First-principles data

## Ti$_2$VCN$_2$ (C2/m, no. 12), -0.5% (100) biaxial strain
LAK results
calculated bandgap: 0.0 eV

## Sr$_2$SnZrO$_6$ (P4/mmm, no. 123)
HSE06@PBE results
calculated bandgap: 4.4 eV

## AuScO2 (P63/mmc)
GLLB-SC results
calculated bandgap: 3.2 eV

## Y$_2$SeTe$_2$ (P-6m2, no. 187)
DFT-r2SCAN results
calculated bandgap: 0.9 eV

## InGaSe2 (P-6m2)
HSEsol results
calculated bandgap: 1.1 eV

## Zn$_4$SnSiO$_8$ (I-4, no. 82), -1% (110) biaxial strain
HSE06@PBE results
calculated bandgap: 3.6 eV

## cubic calcium zirconate
DFT-r2SCAN results
calculated bandgap: 3.9 eV

## WMoSTe3 (P3m1), +1% uniaxial strain along [1-100]
GLLB-SC results
calculated bandgap: 0.5 eV